With transition-state theory on r2SCAN+rVV10, we obtain for bis(ethylcyclopentadienyl)ruthenium adsorbed on a full inhibitor layer of (dimethylamino)trimethylsilane (bound by SiMe3(NMe2) → SiC3H9* + C2H6N*; 1.2 per nm²), less one molecule per cell, on W(110) surface covered by half a monolayer of oxygen on triply coordinated sites in a (2×1) pattern (in-plane cell area 1.70 nm², pressure of the gas 10 Pa) (remark: not checked against measurements; with estimated vibrations) a log10 of the equilibrium fractional coverage by the intact molecule, ignoring reactions (250 °C) of -4.0.
Calculations on the reaction MoO(OH)(acac)2* + H2 → MoHO(acac)2* + H2O on AlN(0001), with NH2 on three in four of the top Al atoms and NH3 on the rest, carrying the product of N-H* + MoO2(acac)2 → N-MoO(OH)(acac)2* (lateral cell area: 1.00 nm²) with ωB97M-V//r2SCAN+rVV10 (remark: not checked against measurements; the polar slab has an unscreened field; the precursor's own reaction is doubtful; the reference surface relaxed to a lower form) yield a transition-state energy (relative to the separated reactants) of 1.84 eV, a reaction energy (from the separated reactants to the adsorbed products) of -0.02 eV, a reaction energy (from the separated reactants to the separated products) of 0.57 eV and a desorption energy of the gaseous product of 0.59 eV.
With r2SCAN+rVV10, we obtain for the reaction C6H15OSi* + H2 → C6H16OSi + H* at a full inhibitor layer of butyl(dimethylamino)dimethylsilane (bound by SiMe2(nBu)(NMe2) + H* → SiC6H15* + C2H7N; 2.7 per nm²) on OH-terminated amorphous Al2O3 (7.2 OH nm⁻²) (lateral cell area: 1.11 nm²) (remark: one patch of a glass that a learned potential made; the slab has a lower form) a Bader charge of the reacting Al atom at the transition state of 2.58 e and a Bader charge of the reacting O atom at the transition state of -1.53 e.
With transition-state theory on HSE06-D3(BJ)//r2SCAN+rVV10, we obtain for the reaction Mo(cht)(CO)3 → Mo(cht)(CO)2* + CO (Mo(cht)(CO)3 = tricarbonyl(cycloheptatriene)molybdenum) on amorphous HfO2 with 6.7 OH per nm² (1.19 nm² cell, gas at 10 Pa) (remark: not checked against measurements; one patch of a glass that a learned potential made) a Arrhenius activation energy of desorption of the gaseous product (250 °C) of 0.17 eV and a log10 of the rate constant of desorption of the gaseous product in s⁻¹ (250 °C) of 12.3.
Calculations on (1-ethyl-1,4-cyclohexadiene)(ethylbenzene)ruthenium adsorbed on a full inhibitor layer of (dimethylamino)trimethylsilane (bound by SiMe3(NMe2) → SiC5H14N* + ½ H2; 1.9 per nm²) on bare Ru(0001) (1.57 nm² cell) with optB88-vdW//r2SCAN+rVV10 (remark: not checked against measurements) yield a molecular adsorption energy (negative if bound) of -0.95 eV.
Calculations on the reaction MoCl5 → MoCl4* + Cl* at a full inhibitor layer of bis(dimethylamino)dimethylsilane (bound by SiMe2(NMe2)2 + H* → SiC4H12N* + C2H7N; 2.0 per nm²), less one molecule per cell, on amorphous MoO3 with 4.1 × 10¹⁴ OH/cm² (model of Mo native oxide) (in-plane cell area 1.46 nm², pressure of the gas 10 Pa) with transition-state theory on r2SCAN+rVV10 (remark: not checked against measurements; a surface atom is drawn up, over an unknown barrier; one patch of a glass that a learned potential made; the product can fall back, so it assumes a further step that takes 1 s; the reference layer relaxed to a lower form; the top may be a constrained point on the way into the layer; with estimated vibrations) yield a log10 of the net rate per site in s⁻¹, ignoring competing reactions (250 °C) of -2.7, a log10 of the net rate per site in s⁻¹, ignoring competing reactions (400 °C) of -4.8 and a log10 of the net rate per site in s⁻¹, ignoring competing reactions (550 °C) of -6.4.
With ωB97M-V//r2SCAN+rVV10, we obtain for the reaction N-H* + RuCp2 → N-Ru(C5H5)* + CpH (RuCp2 = bis(cyclopentadienyl)ruthenium) on (101)-oriented α-cristobalite SiO2 capped with 4.9 NH2 per nm² of surface (lateral cell area: 1.63 nm²) (remark: r2SCAN+rVV10 missed its lab check on barriers; a higher saddle may lie on the way; the slab has a lower form; the surface is metastable, as it has a lower form) an activation barrier (from the adsorbed state) of 3.00 eV and a transition-state energy (relative to the separated reactants) of 2.13 eV.
With optB88-vdW//r2SCAN+rVV10, we obtain for the reaction Ru(tmm)(CO)3 → C7H5O3Ru* + H* (by C-H scission; Ru(tmm)(CO)3 = tricarbonyl(trimethylenemethane)ruthenium) on TiC(100) (clean surface) (lateral cell area: 1.21 nm²) (remark: r2SCAN+rVV10 missed its lab check on barriers) a transition-state energy (relative to the separated reactants) of 0.18 eV.
With transition-state theory on r2SCAN+rVV10, we obtain for (cyclopentadienyl)tris(dimethylamido)zirconium adsorbed on bare TiN(100) (1.16 nm² cell) (remark: not checked against measurements; crowded by its periodic images) a Arrhenius activation energy of molecular desorption (250 °C) of 2.32 eV, a log10 of the prefactor of molecular desorption in s⁻¹ (250 °C) of 23.4, a log10 of the rate constant of molecular desorption in s⁻¹ (150 °C) of -4.3, a log10 of the rate constant of molecular desorption in s⁻¹ (250 °C) of 1.0, a log10 of the rate constant of molecular desorption in s⁻¹ (350 °C) of 4.6 and a log10 of the rate constant of molecular desorption in s⁻¹ (450 °C) of 7.1.
Calculations on bis(ethylcyclopentadienyl)ruthenium adsorbed on a full inhibitor layer of (dimethylamino)trimethylsilane (bound by SiMe3(NMe2) + H* → SiC3H9* + C2H7N; 2.3 per nm²), less one molecule per cell, on rutile SnO2(110) bearing 4.7 on-top (terminal) OH and 4.7 bridging OH per square nanometre (lateral cell area: 1.29 nm²) with transition-state theory on rev-vdW-DF2//r2SCAN+rVV10 (remark: not checked against measurements; sensitive to the slab's thickness; with estimated vibrations) yield a Arrhenius activation energy of molecular desorption (250 °C) of 0.80 eV, a log10 of the rate constant of molecular desorption in s⁻¹ (150 °C) of 8.7, a log10 of the rate constant of molecular desorption in s⁻¹ (250 °C) of 10.5 and a log10 of the rate constant of molecular desorption in s⁻¹ (350 °C) of 11.8.
With transition-state theory on rev-vdW-DF2//r2SCAN+rVV10 (no better than guessing on published processes), we obtain for the initial uptake of tricarbonyl(trimethylenemethane)ruthenium with no inhibitor on half-monolayer threefold-hollow O on Mo(110) in a 2×1 arrangement versus amorphous SiO2 with 4.1 surface OH per nm² (precursor pressure of 10 Pa) (remark: this method missed its lab check on sticking probabilities; first steps on ideal surfaces, not a film's selectivity; one patch of a glass that a learned potential made; the limits are for a further step that takes 1 s or no time; the reference surface relaxed to a lower form; the slab has a lower form; this approach missed its lab check on selectivity; uptake on O-covered Mo is rough) a lower limit of log10 of the uptake rate on O-covered Mo over that on SiO2 (150 °C) of 0.6, a lower limit of log10 of the uptake rate on O-covered Mo over that on SiO2 (250 °C) of 0.5, a lower limit of log10 of the uptake rate on O-covered Mo over that on SiO2 (350 °C) of 0.5, a upper limit of log10 of the uptake rate on O-covered Mo over that on SiO2 (150 °C) of 5.3, a upper limit of log10 of the uptake rate on O-covered Mo over that on SiO2 (250 °C) of 6.5 and a upper limit of log10 of the uptake rate on O-covered Mo over that on SiO2 (350 °C) of 7.6.
With transition-state theory on rev-vdW-DF2//r2SCAN+rVV10, we obtain for the reaction SiH2(NEt2)2 → C8H21N2Si* + H* (by C-H scission; SiH2(NEt2)2 = bis(diethylamino)silane) at a full inhibitor layer of aniline (bound by aniline → C6H6N* + ½ H2; 5.4 per nm²), less one molecule per cell, on bare Cu(111) (1.48 nm² cell, gas at 10 Pa) (remark: not checked against measurements; with estimated vibrations) a Arrhenius activation energy of the reaction from the adsorbed state (250 °C) of 2.21 eV, a log10 of the rate constant of the reaction from the adsorbed state in s⁻¹ (250 °C) of -9.1, a log10 of the reverse rate constant in s⁻¹ (250 °C) of 9.4 and a log10 of the reaction probability per collision (250 °C) of -23.9.
With transition-state theory on rev-vdW-DF2//r2SCAN+rVV10, we obtain for the reaction [C6H6N]* + MoCl5 → Cl* + [C6H6N]MoCl4 at a full inhibitor layer of aniline (bound by aniline + OH* → C6H6N* + H2O; 4.9 per nm²), less one molecule per cell, on hydroxylated wurtzite ZnO(0001), with 5.6 bridging OH per nm² (1.44 nm² cell, gas at 10 Pa) (remark: not checked against measurements; from a constrained structure, not a true saddle; in the adsorbed product the ligand only bridges to the surface; its electronic state is in doubt; other bonds change too; the adsorbed precursor is ionized, so this holds only at about one per cell; the polar slab has an unscreened field; the reference layer relaxed to a lower form; with estimated vibrations) a log10 of the net rate per site in s⁻¹, ignoring competing reactions (250 °C) of -11.0, a log10 of the net rate per site in s⁻¹, ignoring competing reactions (400 °C) of -8.7 and a log10 of the net rate per site in s⁻¹, ignoring competing reactions (550 °C) of -7.2.
Calculations on the reaction Ru(dmbd)(CO)3 → RuC9H10O3* (in which its C bonds to the surface's N; Ru(dmbd)(CO)3 = tricarbonyl(2,3-dimethylbutadiene)ruthenium) on bare TaN(100), cubic phase, distorted (lateral cell area: 1.54 nm²) with RPBE//r2SCAN+rVV10 (remark: r2SCAN+rVV10 missed its lab check on barriers; a structure isn't fully relaxed; includes a rearrangement of the surface; its electronic state is in doubt; the adsorbed molecule has a nearly broken bond; the ideal slab's distortion is peculiar to this cell) yield an activation barrier (from the adsorbed state) of 1.29 eV.
Calculations on the reaction Ru(chd)(CO)2* + H2 → Ru(chd)(CO)2(H2) (which leaves the surface) on hydroxylated monoclinic ZrO2(-111), with 4.5 bridging OH per nm², carrying the product of Ru(chd)(CO)3 → Ru(chd)(CO)2* + CO (in-plane cell area 1.33 nm², pressure of the gas 10 Pa) with transition-state theory on rev-vdW-DF2//r2SCAN+rVV10 (remark: not checked against measurements) yield a log10 of the net rate per site in s⁻¹, ignoring competing reactions (150 °C) of -4.1, a log10 of the net rate per site in s⁻¹, ignoring competing reactions (250 °C) of -2.5, a log10 of the net rate per site in s⁻¹, ignoring competing reactions (350 °C) of -1.4 and a log10 of the net rate per site in s⁻¹, ignoring competing reactions (450 °C) of -0.6.